Computed values

r²SCAN+rVV10 predicts that intermetallic In5Bi3 (I4/mcm) has a width of the hyperbolic range of photon energy of 0.00 eV, a chroma C* of 1, a lightness L* of 93, a redness a* of 0.00, a yellowness b* of 1 and a least plasma energy over polarisations of 3.79 eV.

r2SCAN predicts that GeSb3Te6 (R3) has a width of the hyperbolic range of photon energy of 0.00 eV, a chroma C* of 2, a lightness L* of 84, a redness a* of -1, a yellowness b* of -1 and a least plasma energy over polarisations of 1.87 eV.

r2SCAN gives intermetallic Hf4PdCu (P4/mmm) a width of the hyperbolic range of photon energy of 0.00 eV, a chroma C* of 1, a lightness L* of 79, a redness a* of 0.00, a yellowness b* of 0.0 and a least plasma energy over polarisations of 2.62 eV.

r²SCAN+rVV10 gives intermetallic Ti2VMo2 (R-3m) a width of the hyperbolic range of photon energy of 0.00 eV, a chroma C* of 2, a lightness L* of 81, a redness a* of -1, a yellowness b* of 2 and a least plasma energy over polarisations of 4.36 eV.

r2SCAN predicts that Sr7In3N2 (strontium indium nitride) (Cmmm) has a width of the hyperbolic range of photon energy of 0.00 eV, a chroma C* of 2, a lightness L* of 69.8, a redness a* of -2, a yellowness b* of 2 and a least plasma energy over polarisations of 1.77 eV.

r2SCAN gives ZnNi2O3(O2) (C2/m) a width of the hyperbolic range of photon energy of 0.25 eV, a chroma C* of 1, a lightness L* of 56, a redness a* of 1, a yellowness b* of 1 and a share of sunlight that a flat surface absorbs of 70 %.

r2SCAN gives intermetallic La6FeSn2 (Fm-3m) a width of the hyperbolic range of photon energy of 0.00 eV, a chroma C* of 4, a lightness L* of 76, a redness a* of -3, a yellowness b* of -3 and a least plasma energy over polarisations of 2.95 eV.

r²SCAN+rVV10 predicts that intermetallic HfZn2Ga (P4/mmm) has a width of the hyperbolic range of photon energy of 0.00 eV, a chroma C* of 6, a lightness L* of 76, a redness a* of -5, a yellowness b* of -4 and a least plasma energy over polarisations of 5.04 eV.

r2SCAN gives VW2MnB4 (vanadium tungsten manganese boride) (Imm2) a width of the hyperbolic range of photon energy of 0.00 eV, a chroma C* of 3, a lightness L* of 78.7, a redness a* of 0.00, a yellowness b* of 3 and a least plasma energy over polarisations of 2.03 eV.

r2SCAN gives Sc11Ge10 (scandium germanide) (I4/mmm) a width of the hyperbolic range of photon energy of 0.00 eV, a chroma C* of 1, a lightness L* of 76, a redness a* of -1, a yellowness b* of 1 and a least plasma energy over polarisations of 0.84 eV.

r2SCAN predicts that ordered ScSe0.8S0.2 (R-3m) has a width of the hyperbolic range of photon energy of 0.00 eV, a chroma C* of 40, a lightness L* of 72.6, a redness a* of 3, a yellowness b* of 40 and a least plasma energy over polarisations of 2.45 eV.

r2SCAN gives intermetallic Ba2Tl3Sn (P3m1) a width of the hyperbolic range of photon energy of 0.00 eV, a chroma C* of 1, a lightness L* of 75.6, a redness a* of 1, a yellowness b* of 0.0 and a least plasma energy over polarisations of 2.56 eV.

r2SCAN gives Hf2CoCuGe2 (hafnium cobalt copper germanide) (P3m1) a width of the hyperbolic range of photon energy of 0.00 eV, a chroma C* of 1, a lightness L* of 76, a redness a* of 0.00, a yellowness b* of 0.0 and a share of sunlight that a flat surface absorbs of 49 %.

r2SCAN gives intermetallic Sc3AgGa2 (P-3m1) a width of the hyperbolic range of photon energy of 0.00 eV, a chroma C* of 1, a lightness L* of 75.8, a redness a* of 1, a yellowness b* of 0.0 and a least plasma energy over polarisations of 2.47 eV.

r2SCAN predicts that Pd5Se (palladium selenide) (C2/m) has a width of the hyperbolic range of photon energy of 0.00 eV, a chroma C* of 4, a lightness L* of 82, a redness a* of 1, a yellowness b* of 4 and a least plasma energy over polarisations of 3.59 eV.

r2SCAN predicts that K4Nb15O24 (C2/m) has a width of the hyperbolic range of photon energy of 0.00 eV, a chroma C* of 7, a lightness L* of 66, a redness a* of 0.00, a yellowness b* of 7 and a least plasma energy over polarisations of 1.63 eV.

r²SCAN+rVV10 gives Nb3Bi (Pm-3n) a width of the hyperbolic range of photon energy of 0.00 eV, a chroma C* of 3, a lightness L* of 81, a redness a* of -2, a yellowness b* of 3 and a least plasma energy over polarisations of 2.23 eV.

r2SCAN gives Ca2MgZn (Cmcm) a width of the hyperbolic range of photon energy of 0.00 eV, a chroma C* of 4, a lightness L* of 86.6, a redness a* of 0.00, a yellowness b* of 4 and a least plasma energy over polarisations of 3.23 eV.

r2SCAN gives intermetallic La3Cu2Sn3 (Cmcm) a width of the hyperbolic range of photon energy of 0.00 eV, a chroma C* of 1, a lightness L* of 76, a redness a* of 0.00, a yellowness b* of 1 and a least plasma energy over polarisations of 1.57 eV.

r2SCAN predicts that Ni5Si (nickel silicide) (Cmmm) has a width of the hyperbolic range of photon energy of 0.00 eV, a chroma C* of 1, a lightness L* of 84, a redness a* of 0.00, a yellowness b* of 1 and a least plasma energy over polarisations of 4.45 eV.

r2SCAN gives intermetallic Hg2Cd (I4/mmm) a width of the hyperbolic range of photon energy of 0.00 eV, a chroma C* of 9, a lightness L* of 89, a redness a* of 1, a yellowness b* of 9 and a least plasma energy over polarisations of 7.36 eV.

r2SCAN predicts that Sr2NiSi (strontium nickel silicide) (R3m) has a width of the hyperbolic range of photon energy of 0.35 eV, a chroma C* of 5, a lightness L* of 74.9, a redness a* of 2, a yellowness b* of 5 and a least plasma energy over polarisations of 0.83 eV.

r2SCAN gives Nb4InC2As (P-6m2) a width of the hyperbolic range of photon energy of 0.00 eV, a chroma C* of 3, a lightness L* of 76.5, a redness a* of -2, a yellowness b* of 1 and a least plasma energy over polarisations of 2.61 eV.

r2SCAN predicts that HfWSi (hafnium tungsten silicide) (Pnma) has a width of the hyperbolic range of photon energy of 0.00 eV, a chroma C* of 0.0, a lightness L* of 76, a redness a* of 0.00, a yellowness b* of 0.0 and a least plasma energy over polarisations of 2.89 eV.